DFT results

Task: estimate the DFT-LDA result for ZnSnO3 (C2/m) (+1.5% uniaxial strain along [001]).
Answer: a 12.65 angstrom, lattice parameter b 3.213 angstrom, cell parameter along the c axis 6.074 angstrom, density 6.448 g/cc, mean distance to the closest neighbouring atom 1.941 angstrom and min. Zn–1NN distance 1.897 angstrom

Task: estimate the optB88-vdW result for ZrSiC2 (P63mc).
Answer: hole effective mass (harmonic mean over directions) 0.730 m_e

Task: estimate the RPBE result for copper(II) oxide (P4_2/mmc) (8 GPa).
Answer: electronic density of states near the Fermi level (within about 0.2 eV) 0.570 states/eV per atom and mean Fermi speed 2.894 10⁵ m/s

Q: What does SCAN give for AgInBi (Imm2)?
A: The electronic density of states near the Fermi level (within about 0.2 eV) is 0.402 states/eV per atom and the mean Fermi speed is 10.36 10⁵ m/s.